DFT results

crystal	system	functional	remark	result
InGaZnO₄ (amorphous, low density, 4.75 g/cm³)	O atom (neighbours Ga at 1.83 Å (which has 4 O), Zn at 2.00 Å (4 O), In at 2.06 Å (5 O)), quenched sample no. 7, free of defects	r²SCAN	not checked against measurements; a learned potential made the glass	initial-state oxygen 1s core-electron binding energy minus its mean value in the film without defects 0.12 eV
amorphous multicomponent oxide with In, Ga and Zn cations in a mole ratio of 2:2:1	O atom (bonded to 2 In and 1 Ga; 3.40 Å from the defect) at interstitial H (charge +1; as a hydroxyl; nearest metals Ga at 2.5 Å, Zn at 2.6 Å, In at 2.8 Å, In at 2.8 Å and In at 3.0 Å)	r²SCAN	not checked against measurements; a learned potential made the glass; without the cell's charged background, about 0.2 eV higher per unit of positive charge; with the core hole its sign may differ	initial-state oxygen 1s core-electron binding energy minus its mean value in the film without defects -0.10 eV; O 1s BE shift (initial state only, same atom, defective minus pristine) 0.10 eV
amorphous multicomponent oxide with In, Ga and Zn cations in a mole ratio of 1:1:4	O atom (bonded to 1 Ga and 3 Zn; 2.49 Å from the defect) at an O vacancy holding two H (charge +2; as one H on metal and a hydroxyl; the missing O was bonded to 4 Zn; nearest metals Zn at 2.0 Å, Zn at 2.3 Å, Zn at 2.3 Å, Zn at 2.3 Å and Zn at 3.5 Å)	r²SCAN	not checked against measurements; a learned potential made the glass; without the cell's charged background, about 0.2 eV higher per unit of positive charge; with the core hole its sign may differ	initial-state oxygen 1s core-electron binding energy minus its mean value in the film without defects -0.15 eV; O 1s BE shift (initial state only, same atom, defective minus pristine) -0.22 eV
amorphous In-Ga-Zn oxide (In:Ga:Zn = 5:1:3)	O atom (bonded to 3 In and 1 Zn; 3.94 Å from the defect) at interstitial H (charge +1; as a hydroxyl; nearest metals Zn at 2.3 Å, In at 2.6 Å, In at 2.7 Å, In at 2.7 Å and Zn at 3.0 Å)	r²SCAN	not checked against measurements; a learned potential made the glass; without the cell's charged background, about 0.2 eV higher per unit of positive charge; with the core hole its sign may differ	initial-state oxygen 1s core-electron binding energy minus its mean value in the film without defects 0.16 eV; O 1s BE shift (initial state only, same atom, defective minus pristine) 0.15 eV
amorphous multicomponent oxide with In, Ga and Zn cations in a mole ratio of 1:1:2	O atom (bonded to 1 Ga and 2 Zn; 2.81 Å from the defect) at interstitial H (charge -1; as H on metal; nearest metals Zn at 1.7 Å, In at 1.9 Å, Zn at 3.2 Å, Ga at 3.3 Å and Ga at 3.3 Å)	r²SCAN	not checked against measurements; a learned potential made the glass; usually not the lowest form at this charge; without the cell's charged background, about 0.2 eV higher per unit of positive charge; with the core hole its sign may differ	initial-state oxygen 1s core-electron binding energy minus its mean value in the film without defects -0.26 eV; O 1s BE shift (initial state only, same atom, defective minus pristine) 0.04 eV
In₂O₃ with an amorphous structure	O atom (bonded to 3 In; to 4 In without the defect; 1.82 Å from the defect) at interstitial H (charge -1; as a hydroxyl; nearest metals In at 2.6 Å, In at 2.7 Å, In at 2.8 Å, In at 2.9 Å and In at 3.0 Å)	r²SCAN	not checked against measurements; a learned potential made the glass; metals trap two of the electrons, and in HSE06 such forms are almost never as stable as charge +1; includes a lasting rearrangement of the glass; without the cell's charged background, about 0.2 eV higher per unit of positive charge; with the core hole its sign may differ	initial-state oxygen 1s core-electron binding energy minus its mean value in the film without defects -0.29 eV; O 1s BE shift (initial state only, same atom, defective minus pristine) -0.26 eV
amorphous In-Ga mixed oxide with a molar In-to-Ga ratio of 3:1	O atom (bonded to 4 In; 3.97 Å from the defect) at interstitial H (charge -1; as a hydroxyl; nearest metals Ga at 2.5 Å, In at 2.6 Å, In at 2.9 Å, Ga at 3.0 Å and In at 3.1 Å)	r²SCAN	not checked against measurements; a learned potential made the glass; metals trap two of the electrons, and in HSE06 such forms are almost never as stable as charge +1; without the cell's charged background, about 0.2 eV higher per unit of positive charge; with the core hole its sign may differ	initial-state oxygen 1s core-electron binding energy minus its mean value in the film without defects -0.15 eV; O 1s BE shift (initial state only, same atom, defective minus pristine) 0.04 eV
amorphous In-Ga-Zn oxide (In:Ga:Zn = 2:3:1)	O atom (bonded to 2 In and 1 Ga; to 2 In, 1 Ga and 1 Zn without the defect; 3.23 Å from the defect) at an O vacancy holding one H (charge -1; as H on metal; the missing O was bonded to 2 In, 1 Ga and 1 Zn; nearest metals In at 1.5 Å, In at 1.8 Å, In at 2.6 Å, In at 2.8 Å and Ga at 3.4 Å)	r²SCAN	not checked against measurements; a learned potential made the glass; metals trap two of the electrons, and in HSE06 such forms are almost never as stable as charge +1; without the cell's charged background, about 0.2 eV higher per unit of positive charge; with the core hole its sign may differ	initial-state oxygen 1s core-electron binding energy minus its mean value in the film without defects -0.09 eV; O 1s BE shift (initial state only, same atom, defective minus pristine) -0.10 eV
amorphous multicomponent oxide with In, Ga and Zn cations in a mole ratio of 3:1:1	O atom (bonded to 3 In and 1 Zn; 2.81 Å from the defect) at an O vacancy (charge +2; the missing O was bonded to 4 In; nearest metals In at 2.3 Å, In at 2.4 Å, In at 2.5 Å, In at 2.6 Å and In at 3.6 Å)	r²SCAN	not checked against measurements; a learned potential made the glass; without the cell's charged background, about 0.2 eV higher per unit of positive charge; with the core hole its sign may differ	initial-state oxygen 1s core-electron binding energy minus its mean value in the film without defects 1.04 eV; O 1s BE shift (initial state only, same atom, defective minus pristine) 0.67 eV
amorphous multicomponent oxide with In, Ga and Zn cations in a mole ratio of 1:2:1	O atom (bonded to 2 Ga and 1 Zn; 2.61 Å from the defect) at interstitial H (charge -1; as a hydroxyl; nearest metals Zn at 2.3 Å, Ga at 2.4 Å, Zn at 2.9 Å, In at 2.9 Å and Ga at 3.0 Å)	r²SCAN	not checked against measurements; a learned potential made the glass; metals trap two of the electrons, and in HSE06 such forms are almost never as stable as charge +1; includes a lasting rearrangement of the glass; without the cell's charged background, about 0.2 eV higher per unit of positive charge; with the core hole its sign may differ	initial-state oxygen 1s core-electron binding energy minus its mean value in the film without defects 0.29 eV; O 1s BE shift (initial state only, same atom, defective minus pristine) 0.08 eV
amorphous multicomponent oxide with In, Ga and Zn cations in a mole ratio of 2:1:1	O atom (bonded to 2 In, 1 Ga and 1 Zn; 3.59 Å from the defect) at an O vacancy holding two H (charge 0; as two H on metals; the missing O was bonded to 3 In and 1 Zn; nearest metals In at 2.0 Å, In at 2.2 Å, In at 2.3 Å, Zn at 3.1 Å and Ga at 3.6 Å)	r²SCAN	not checked against measurements; a learned potential made the glass; with the core hole its sign may differ	initial-state oxygen 1s core-electron binding energy minus its mean value in the film without defects 0.59 eV; O 1s BE shift (initial state only, same atom, defective minus pristine) -0.01 eV
amorphous multicomponent oxide with In, Ga and Zn cations in a mole ratio of 4:1:1	O atom (bonded to 4 In; 2.90 Å from the defect) at an O vacancy (charge 0; the missing O was bonded to 3 In and 1 Zn; nearest metals Zn at 1.9 Å, In at 2.0 Å, In at 2.1 Å, In at 2.3 Å and In at 3.7 Å)	r²SCAN	not checked against measurements; a learned potential made the glass; it may ionize in a larger cell; with the core hole its sign may differ	initial-state oxygen 1s core-electron binding energy minus its mean value in the film without defects 0.51 eV; O 1s BE shift (initial state only, same atom, defective minus pristine) 0.14 eV
amorphous multicomponent oxide with In, Ga and Zn cations in a mole ratio of 1:3:2	O atom (bonded to 2 In and 1 Ga; 2.66 Å from the defect) at an O vacancy holding one H (charge +1; as H on metal; the missing O was bonded to 1 In and 2 Ga; nearest metals Ga at 1.8 Å, In at 2.1 Å, Ga at 2.8 Å, Ga at 3.2 Å and Ga at 3.2 Å)	r²SCAN	not checked against measurements; a learned potential made the glass; without the cell's charged background, about 0.2 eV higher per unit of positive charge; with the core hole its sign may differ	initial-state oxygen 1s core-electron binding energy minus its mean value in the film without defects -0.10 eV; O 1s BE shift (initial state only, same atom, defective minus pristine) -0.17 eV
amorphous multicomponent oxide with In, Ga and Zn cations in a mole ratio of 10:1:1	O atom (bonded to 4 In; 3.32 Å from the defect) at interstitial H (charge +1; as a hydroxyl; nearest metals In at 2.5 Å, In at 2.6 Å, In at 2.8 Å, In at 2.9 Å and In at 2.9 Å)	r²SCAN	not checked against measurements; a learned potential made the glass; the structure isn't a minimum in HSE06; includes a lasting rearrangement of the glass; without the cell's charged background, about 0.2 eV higher per unit of positive charge; with the core hole its sign may differ	initial-state oxygen 1s core-electron binding energy minus its mean value in the film without defects -0.02 eV; O 1s BE shift (initial state only, same atom, defective minus pristine) 0.18 eV
Ga₂O₃ with an amorphous structure	O atom (neighbours Ga at 1.84 Å (which has 4 O), Ga at 1.84 Å (4 O), Ga at 2.00 Å (5 O)), quenched sample no. 4, free of defects	r²SCAN	not checked against measurements; a learned potential made the glass	initial-state oxygen 1s core-electron binding energy minus its mean value in the film without defects 0.03 eV
amorphous In-Ga mixed oxide with a molar In-to-Ga ratio of 1:1	O atom (neighbours Ga at 1.90 Å (which has 5 O), In at 2.10 Å (6 O), In at 2.13 Å (5 O), Ga at 2.24 Å (5 O); 3.43 Å from the defect) at an O vacancy holding one H (charge +1; as H on metal; the missing O was bonded to 1 In and 2 Ga; nearest metals Ga at 1.8 Å, In at 2.0 Å, Ga at 2.7 Å, Ga at 3.0 Å and In at 3.2 Å)	r²SCAN	not checked against measurements; a learned potential made the glass; without the cell's charged background, about 0.2 eV higher per unit of positive charge; with the core hole its sign may differ	initial-state oxygen 1s core-electron binding energy minus its mean value in the film without defects -0.06 eV; O 1s BE shift (initial state only, same atom, defective minus pristine) -0.20 eV